compound; case; theory; remark; result
MoO((CH3)3CN)* → MoO* + (CH3)3CN* on the Mo(111) surface; -; harmonic transition-state theory on optB88-vdW//rev-vdW-DF2; the same calculation in rev-vdW-DF2 missed its lab check on barriers; "log10(k_f/s⁻¹) at 200 °C 0.3; log10(k_f/s⁻¹) at 300 °C 2.5; log10(k_f/s⁻¹) at 400 °C 4.0; log10(k_rev/s⁻¹) at 300 °C, per site at unit coverages 8.3"
C2H5* + O* → CH3CH* + OH* on Pt(111); -; harmonic transition-state theory on rev-vdW-DF2; this method missed its lab check on barriers; "log10 of the forward rate coefficient in s⁻¹ per surface site at 200 °C, for unit coverages of the reactants 0.5; log10 of the forward rate coefficient in s⁻¹ per surface site at 300 °C, for unit coverages of the reactants 2.6; log10 of the forward rate coefficient in s⁻¹ per surface site at 400 °C, for unit coverages of the reactants 4.1; log10(k_rev/s⁻¹) at 300 °C, per site at unit coverages 3.0"
CHCHCCH* + O* → CHCCHC* + OH* on Ru(10-11); -; harmonic transition-state theory on RPBE//rev-vdW-DF2; -; "log10 of the forward rate coefficient in s⁻¹ per surface site at 200 °C, for unit coverages of the reactants -0.7; log10 of the forward rate coefficient in s⁻¹ per surface site at 300 °C, for unit coverages of the reactants 1.8; log10 of the forward rate coefficient in s⁻¹ per surface site at 400 °C, for unit coverages of the reactants 3.5; log10(k_rev/s⁻¹) at 300 °C, per site at unit coverages 3.9"
RhCl(PF3)2(ads) → Rh(PF3)2(ads) + Cl(ads) on Rh(111) at a CH3 precoverage of 6.4 nm⁻²; in-plane cell area 1.57 nm²; harmonic transition-state theory on RPBE//rev-vdW-DF2; "the saddle has no imaginary mode on a rigid slab; may be too fast, as any rise to the separated fragments isn't counted"; "log10(k_f/s⁻¹) at 200 °C 10.3; log10(k_f/s⁻¹) at 300 °C 10.8; log10(k_f/s⁻¹) at 400 °C 11.1; log10 of the probability of reaction per impinging gas molecule at 300 °C, provided the layer does not block it -3.9"
fragmentation Ti(CH3)2(a) → Ti(CH3)(a) + CH3(a) on (210)-oriented TiSi with silicon termination (axis convention b < c < a); -; harmonic transition-state theory on r²SCAN+rVV10//rev-vdW-DF2; the same calculation in rev-vdW-DF2 missed its lab check on barriers; "log10(k_f/s⁻¹) at 200 °C -0.2; log10(k_f/s⁻¹) at 300 °C 2.0; log10(k_f/s⁻¹) at 400 °C 3.5; log10(k_rev/s⁻¹) at 300 °C, per site at unit coverages 9.5"
the reaction IrCl3* → IrCl2* + Cl* on Ir(111); -; harmonic transition-state theory on rev-vdW-DF2; "this method missed its lab check on barriers; it probably has a faster way to split"; "log10(k_f/s⁻¹) at 200 °C 9.5; log10(k_f/s⁻¹) at 300 °C 10.1; log10(k_f/s⁻¹) at 400 °C 10.5; log10 of the reactive uptake coefficient per gas-surface collision at T = 300 °C 0.0"
decomposition of adsorbed MoO(OH) to adsorbed MoO2 and adsorbed H on the silicon-terminated (10-11) face of hexagonal MoSi2; -; harmonic transition-state theory on optB88-vdW//rev-vdW-DF2; the same calculation in rev-vdW-DF2 missed its lab check on barriers; "log10(k_f/s⁻¹) at 200 °C 7.7; log10(k_f/s⁻¹) at 300 °C 8.6; log10(k_f/s⁻¹) at 400 °C 9.3; log10(k_rev/s⁻¹) at 300 °C, per site at unit coverages 4.0"
loss of one H atom from adsorbed Si3H8 to the surface, forming SiH3SiH2SiH2* and H*, on Si-terminated TiSi2 (C54) (111); -; harmonic transition-state theory on r²SCAN+rVV10//rev-vdW-DF2; "the same calculation in rev-vdW-DF2 missed its lab check on barriers; it probably has a faster way to split"; "log10(k_f/s⁻¹) at 200 °C 11.2; log10(k_f/s⁻¹) at 300 °C 11.5; log10(k_f/s⁻¹) at 400 °C 11.7; log10(k_rev/s⁻¹) at 300 °C, per site at unit coverages 7.9; log10 of the reactive uptake coefficient per gas-surface collision at T = 300 °C -0.1"
reaction SiCl* → Cl* + Si* on Ni/Si-terminated NiSi(010) (axes b < a < c); -; harmonic transition-state theory on RPBE//rev-vdW-DF2; the saddle is mainly another motion than the bond's breaking; "log10(k_f/s⁻¹) at 200 °C 5.7; log10(k_f/s⁻¹) at 300 °C 6.9; log10(k_f/s⁻¹) at 400 °C 7.7; log10(k_rev/s⁻¹) at 300 °C, per site at unit coverages 8.5"
TaH2* dissociation to TaH* + H* over ε-TaN(10-11) with N termination; -; harmonic transition-state theory on rev-vdW-DF2; "this method missed its lab check on barriers; no saddle, as the path falls straight to the products"; "log10(k_f/s⁻¹) at 200 °C 8.4; log10(k_f/s⁻¹) at 300 °C 9.1; log10(k_f/s⁻¹) at 400 °C 9.6; log10(k_rev/s⁻¹) at 300 °C, per site at unit coverages 9.2"
the reaction Ta(CH3CH(CH2)CH3)(CH3)3Cl* + H* → Ta(CH3)3Cl* + CH3CH(CH3)CH3* on Al-terminated Al3Ta(110); -; harmonic transition-state theory on RPBE//rev-vdW-DF2; a lower minimum lies just before the saddle; "log10 of the forward rate coefficient in s⁻¹ per surface site at 200 °C, for unit coverages of the reactants 8.3; log10 of the forward rate coefficient in s⁻¹ per surface site at 300 °C, for unit coverages of the reactants 9.2; log10 of the forward rate coefficient in s⁻¹ per surface site at 400 °C, for unit coverages of the reactants 9.8"
TiN(100), N/Ti-terminated: cyclo[CH2CH2CH2CH2CH2]* → cyclo[CH2CH2CH2CH2CH]* + H*; -; harmonic transition-state theory on rev-vdW-DF2; this method missed its lab check on barriers; "log10(k_f/s⁻¹) at 200 °C -2.2; log10(k_f/s⁻¹) at 300 °C 0.2; log10(k_f/s⁻¹) at 400 °C 1.8; log10(k_rev/s⁻¹) at 300 °C, per site at unit coverages 8.8; log10 of the reactive uptake coefficient per gas-surface collision at T = 300 °C -12.0"